With PET-OMat-S (machine-learned potential), we obtain for LiNi$_{4}$Sb [F$\bar{4}$3m] a shear modulus (VRH average) of 48.79 GPa, a Young's modulus (Voigt–Reuss–Hill average) of 130.2 GPa, a C11 of 182.2 GPa, a C12 of 104.7 GPa, a C44 of 56.94 GPa and a VRH Poisson's ratio of 0.334.